| Crystal | Symmetry | Method | Remark | Result |
|---|---|---|---|---|
| Re5OsC2 | #164 | r2SCAN | - | total magnetic moment per atom 0.00 Bohr magnetons per atom |
| Ag2FeF6 | #4 | r2SCAN+U | - | total magnetic moment per atom 0.44 Bohr magnetons per atom |
| NaPrCr2O6 | Cmmm | r2SCAN | 4f moments left out | largest atomic magnetic moment 1.57 μ_B; saturation magnetisation μ_0M_s 0.00 T; magnitude of the spin polarization at the Fermi level 0.0 %; energy gain of the FM state over the most stable alternative spin configuration -74 meV per magnetic atom |
| ZrPdAl | #189 | r2SCAN | - | ΔH_f -0.80 eV per atom |
| BaCu2O2 | #122 | r2SCAN | - | mass per unit volume 5.00 g/cm^3; energy above the lowest-energy combination of other phases 45 meV/atom; crystal binding energy relative to isolated atoms 4.55 eV per atom |
| Sr2CoRuO6 | #12 | r2SCAN+rVV10 | - | total magnetic moment per atom 0.00 Bohr magnetons per atom |
| CsNiO2 | #15 | r2SCAN+U | - | ΔH_f -1.22 eV per atom |
| ZrMn2P2 | #139 | r2SCAN | - | atomic volume 13.6 Å³/atom |